Computed values

(3 NH$_{2}$ + 1 NH$_{3}$) per 4 top Al atoms on AlN(0001), reaction Mo(PhEt)2 → Mo(PhEt)* + PhEt (Mo(PhEt)2 = bis(ethylbenzene)molybdenum), 1.00 nm² cell by HSE06-D3(BJ)//r2SCAN+rVV10 (remark: r2SCAN+rVV10 missed its lab check on barriers; a higher saddle may lie on the way; a lower path may exist; an unconfirmed saddle; the polar slab has an unscreened field) -> activation barrier from the adsorbed state 2.14 eV
amorphous HfO2 with 6.7 OH per nm², reaction MoOCl4 → MoOCl3* + Cl*, 1.19 nm² cell by r2SCAN+rVV10 (remark: this method missed its lab check on barriers; a lower path may exist; a proton moves first, over the path's highest saddle; includes a rearrangement of the surface; one patch of a glass that a learned potential made; other bonds change too) -> activation barrier from the adsorbed state 0.41 eV
clean W(110), reaction Hf(NMe2)4 → Hf(NMe2)3* + NMe2* (Hf(NMe2)4 = tetrakis(dimethylamido)hafnium) at a full inhibitor layer of (3-aminopropyl)triethoxysilane (bound by APTES → SiC7H18NO2* + C2H5O*; 1.3 per nm²), 1.48 nm² cell by rev-vdW-DF2//r2SCAN+rVV10 (remark: not checked against measurements; an unconfirmed saddle; its electronic state is in doubt; the reference layer relaxed to a lower form) -> activation barrier from the adsorbed state 2.94 eV
clean distorted cubic-phase TaN(100), reaction Ru(EtCp)(NC4H4) → Ru(EtCp)* + NC4H4* (Ru(EtCp)(NC4H4) = (ethylcyclopentadienyl)(pyrrolyl)ruthenium), 1.54 nm² cell by r2SCAN+rVV10 (remark: this method missed its lab check on barriers; a higher saddle may lie on the way; a structure isn't fully relaxed; the adsorbed molecule has a nearly broken bond; the ideal slab's distortion is peculiar to this cell) -> activation barrier from the adsorbed state 0.33 eV
amorphous MoO3 with 4.1 OH per nm² (a model of molybdenum's native oxide), reaction O-H* + Mo(MeCp)(CO)2(NO) → O-Mo(CO)2(NO)* + MeCpH (Mo(MeCp)(CO)2(NO) = dicarbonyl(methylcyclopentadienyl)(nitrosyl)molybdenum), 1.46 nm² cell by optB88-vdW//r2SCAN+rVV10 (remark: r2SCAN+rVV10 missed its lab check on barriers; a higher saddle may lie on the way; a lower path may exist; a spin crossing wasn't calculated; one patch of a glass that a learned potential made) -> activation barrier from the adsorbed state 1.25 eV, E$_{TS}$ relative to the separated reactants -0.03 eV
a-Si$_{3}$N$_{4}$ with 4.3 F/nm² and 4.3 NH/nm², reaction N-H* + Hf(OtBu)4 → N-Hf(OtBu)3* + tBuOH (Hf(OtBu)4 = tetrakis(tert-butoxo)hafnium), 1.16 nm² cell by r2SCAN+rVV10 (remark: this method missed its lab check on barriers; crowded by its periodic images; its edge-sharing tetrahedra may be unusually reactive; one patch of a glass that a learned potential made; the slab has a lower form) -> activation barrier from the adsorbed state 0.67 eV, E$_{TS}$ relative to the separated reactants -0.58 eV
bare TiN(100) surface, reaction Ru(tmm)(CO)3 → Ru(tmm)(CO)2* + CO* (Ru(tmm)(CO)3 = tricarbonyl(trimethylenemethane)ruthenium) at a full inhibitor layer of pentanenitrile (bound by BuCN → C5H8N* + ½ H2; 2.8 per nm²), 1.78 nm² cell by rev-vdW-DF2//r2SCAN+rVV10 (remark: not checked against measurements; from a constrained structure, not a true saddle; its electronic state is in doubt) -> activation barrier from the adsorbed state 1.46 eV
methylated amorphous SiO2 (a model of SiOCH), with 2.8 Si-CH3 and 1.4 OH per nm², carrying the product of O-H* + Ru(EtCp)(NC4H4) → O-Ru(EtCp)* + pyrrole, reaction Ru(EtCp)* + H2 → RuH(EtCp)* + H* (with that H on an atom that held the fragment), 1.45 nm² cell by r2SCAN+rVV10 (remark: not checked against measurements; one patch of a glass that a learned potential made; the reference surface relaxed to a lower form; the slab may have a lower form) -> activation barrier from the adsorbed state 1.07 eV, E$_{TS}$ relative to the separated reactants 0.48 eV, reaction energy from the separated reactants to the adsorbed products 0.40 eV
amorphous WO3 with 4.1 OH per nm² (a model of tungsten's native oxide), reaction C6H11* + H2 → C6H12 + H* at a full inhibitor layer of 3-hexyne (bound by hexyne + H* → C6H11*; 2.7 per nm²), 1.46 nm² cell by HSE06-D3(BJ)//r2SCAN+rVV10 (remark: r2SCAN+rVV10 missed its lab check on layers' densities and losses; an approximate top, which may be no true saddle; one patch of a glass that a learned potential made) -> activation barrier from the adsorbed state 2.75 eV, E$_{TS}$ relative to the separated reactants 2.71 eV
wurtzite CoO(0001) with 5.7 bridging OH per nm² (a model of cobalt's native oxide), reaction C2H5O* + H2O → EtOH + OH* at a full inhibitor layer of ethanol (bound by EtOH + OH* → C2H5O* + H2O; 5.7 per nm²), 1.40 nm² cell by r2SCAN+rVV10 (remark: this method missed its lab check on layers' densities and losses; includes a rearrangement of the surface; the reference surface relaxed to a lower form) -> activation barrier from the adsorbed state 0.54 eV
Si(110) surface with each topmost Si atom capped by one hydrogen atom, reaction Si-H* + Si3H8 → Si-SiH2(SiH3)* + SiH4, 1.25 nm² cell by rev-vdW-DF2//r2SCAN+rVV10 (remark: r2SCAN+rVV10 missed its lab check on barriers) -> activation barrier from the adsorbed state 2.37 eV, E$_{TS}$ relative to the separated reactants 2.01 eV
disordered RuO$_{2}$ layer on Ru(0001), with 3.8 OH per nm² (a model of ruthenium's native oxide), reaction Ru(acac)3 → C15H20O6Ru* + H* (by C-H scission; Ru(acac)3 = tris(acetylacetonato)ruthenium), 1.57 nm² cell by rev-vdW-DF2//r2SCAN+rVV10 (remark: r2SCAN+rVV10 missed its lab check on barriers; its electronic state is in doubt; one patch of a glass that a learned potential made) -> activation barrier from the adsorbed state 1.18 eV, E$_{TS}$ relative to the separated reactants -0.23 eV
bare Cu(111), reaction Ir(MeCp)(chd) → Ir(chd)* + MeCp* (Ir(MeCp)(chd) = (1,3-cyclohexadiene)(methylcyclopentadienyl)iridium), 0.88 nm² cell by RPBE//r2SCAN+rVV10 (remark: r2SCAN+rVV10 missed its lab check on barriers) -> activation barrier from the adsorbed state 1.61 eV, E$_{TS}$ relative to the separated reactants 2.10 eV
clean Ru(0001), reaction CH3S* + H2O → MeSH + OH* at a full inhibitor layer of methanethiol (bound by MeSH → CH3S* + ½ H2; 6.3 per nm²), 1.57 nm² cell by RPBE//r2SCAN+rVV10 (remark: r2SCAN+rVV10 missed its lab check on layers' densities and losses; a higher saddle may lie on the way) -> activation barrier from the adsorbed state 1.29 eV, E$_{TS}$ relative to the separated reactants 1.27 eV
bare Mo(110), reaction [C4H7O]* + MoF6 → F* + [C4H7O]MoF5* at a full inhibitor layer of butanal (bound by butanal → C4H7O* + ½ H2; 5.9 per nm²), less one molecule per cell,, 1.54 nm² cell by rev-vdW-DF2//r2SCAN+rVV10 (remark: not checked against measurements; from a constrained structure, not a true saddle; the adsorbed precursor is ionized, so this holds only at about one per cell) -> activation barrier from the adsorbed state 1.05 eV